DFT results

Formula; Space group; Case; expt.; Theory; Remark; Result
tetragonal K2BrCl; P4/mmm, no. 123; neutral Li at an interstitial site (Li_i), 32-atom simulation cell; -; GGA-PBE; doubtful: the moment doesn't fit the electron count, so bands are partly filled on this k-mesh; "net spin moment of the cell 0.659 μB; largest spin moment on one atom 0.004 μB"
Cs4Pb4BrCl11; Pm; -; -; GGA-PBEsol; -; "mean distance from Br to its nearest neighbour 2.992 Å; mean distance from Cl to its nearest neighbour 2.835 Å"
WTa2; Fmmm; (010) surface, 11.5 Å film; -; GGA-PBE; -; theoretical band gap 0.0 eV
rutile HfO2; P42/mnm; C substituting for O, 1 in 16; -; GGA-PBEsol; -; net spin moment of the cell 2 μB
D022 VNi3(1 0 0) surface; -; 5.2-Å-thick slab; -; GGA-PBEsol; -; "mean distance to the nearest neighbour 2.410 Å; distance between the film's outermost nuclei 3.388 Å; shortest distance between two atoms 2.401 Å"
boehmite (HAlO2); Cmc21, no. 36; neutral O vacancy defect (v_O) (4-fold site), 32-atom supercell at +0.8% equibiaxial strain parallel to (010), pure elements as reservoirs; -; revPBE+D3(BJ); doubtful: it includes the strain energy of another functional's geometry; formation energy 6.8 eV
tetragonal magnesium silver chloride MgAg6Cl8; I4/mmm, no. 139; Cl-site S (S_Cl) (6-fold site), 1 out of 16; -; GGA-PBEsol; -; substitution energy 1.1 eV
hexagonal HfAl intermetallic; P-6m2, no. 187; (11-20) surface plane, 10.7-Å-thick slab; -; r²SCAN+D3(BJ)-ATM; -; density of states within about 0.2 eV of the Fermi level 0.543 states/eV per atom
tetragonal TaNbP2O10; P4mm, no. 99; -; -; WC; -; "shear modulus (Hill average) 70.05 GPa; Young's modulus (Hill average) 180.8 GPa; highest zone-centre vibration of the computed cell 1157 cm⁻¹; energy of mixing from TaPO5 and NbPO5 in the P4/nmm structure 0.566 meV/atom; Poisson's ratio (Hill average) 0.290; longitudinal speed of sound in a polycrystal 6.927 km/s"
monoclinic BiSbSe2I2; P21/m, no. 11; -; -; PBE+D3(BJ); -; volume 31 Å³ per atom
orthorhombic MnCrAl2O4Cl4; Fmm2, no. 42; -; -; rVV10; -; volume 16 Å³ per atom
tetragonal Ag4BrClI2; I4mm, no. 107; -; -; MACE-MPA-0+D3(BJ) (machine-learned potential); doubtful: it relaxed to a cell whose proportions differ from the given one's by over 8%; volume 27 Å³ per atom
monoclinic titanium niobium nitride Ti2NbN3(1 0 0) surface; C2/m, no. 12; 12.9-Å-thick slab; -; GGA-PBEsol; doubtful: it includes the strain energy of another functional's geometry; surface energy 1.5 J/m²
BiSbSeTe2; Pm; -; -; MACE-MPA-0+D3(BJ) (machine-learned potential); -; volume 31 Å³ per atom
monoclinic Hf2CN; C2/m, no. 12; -; -; LDA; -; density of states within about 0.4 eV of the Fermi level 0.259 states/eV per atom
wurtzite GaAs(11-20) surface; P63mc, no. 186; 12.0-Å-thick slab; bulk GaAs (cubic, F-43m): band gap 1.42 eV (direct); HSE06@PBE; -; theoretical smallest direct gap 1.797 eV
cubic Zn4SeS3; P-43m, no. 215; -; -; GGA-PBEsol; -; "lattice constant a 5.428 Å; density 4.535 g/cm³; mean distance to the nearest neighbour 2.341 Å; mean distance from Se to its 4 nearest neighbours 2.412 Å"
PbSnSTe; R3m; -; -; GGA-PBEsol; -; "lattice constant a 4.303 Å; lattice constant c 20.99 Å; density 7.185 g/cm³; mean distance to the nearest neighbour 2.971 Å; shortest distance between two atoms 2.895 Å"
hexagonal LiIO3; P63, no. 173; neutral Li vacancy defect (v_Li), 30-atom host supercell, chemical potentials taken from the elemental phases; -; PBE+D3(BJ); doubtful: it includes the strain energy of another functional's geometry; formation energy 5.0 eV
monoclinic HfSSe; P2/m, no. 10; isolated sheet, layer number N = 1; -; optB88-vdW; -; theoretical smallest direct gap 0.860 eV
tetragonal Nb4CN4; I4/m, no. 87; -; -; GGA-PBE; -; "density of states within about 0.4 eV of the Fermi level 0.234 states/eV per atom; energy of mixing from Nb4N5 and Nb4C5 in the I4/m structure -1.426 meV/atom"
tetragonal RuIn3 intermetallic; P42/mnm, no. 136; (0 0 1) surface plane, 10.8-Å-thick slab; -; TPSS; doubtful: it includes the strain energy of another functional's geometry; surface energy 1.4 J/m²
HfVO4; Pc; (010) surface, 14.8 Å film; -; PW91; -; largest spin moment on one atom 1.046 μB
In2Ga2AlAs5; R3m; (11-20) surface, 4.2 Å film; -; GGA-PBE; -; electron affinity 3.6 eV